Simulation summary

1. Al (aluminum), (0 0 1) surface, film thickness 6.0 Å: MEAM (force field) specific surface energy 0.85 J/m2; vs measured: Al (fcc, Fm-3m): mean surface energy = 1.1 J/m²
2. galena (lead sulfide), (1 1 0) surface, film thickness 6.4 Å: DFT-PBE specific surface energy 0.56 J/m2
3. Al1 As1 In2 Sb2 (11-20) (space group P3m1), film thickness 4.5 Å: PET-OMAD-S (machine-learned potential) specific surface energy 0.39 J/m2
4. FeB-type TiSi (space group Pnma), (100) surface, 6.5 Å film: PET-OMat-S (machine-learned potential) specific surface energy 2.27 J/m2
5. Pb4 Se1 Sn1 Te4 (1 0 0) (space group Imm2), film thickness 4.6 Å: revPBE (remark: doubtful: it includes the strain energy of another functional's geometry) specific surface energy 0.12 J/m2
6. B3 Ir2 (1 0 0) (space group C2/m), film thickness 15.7 Å: DFT-PBE specific surface energy 1.26 J/m2
7. ferrite (iron), (1 1 1) surface, film thickness 7.4 Å: PET-OMat-S (machine-learned potential) specific surface energy 2.77 J/m2; vs measured: Fe (δ, Im-3m): mean surface energy = 2.08 J/m² (at the melting point)
8. orthorhombic calcium stannate (0 0 1), film thickness 8.4 Å: DFT (LDA) (remark: doubtful: it includes the strain energy of another functional's geometry) specific surface energy 1.61 J/m2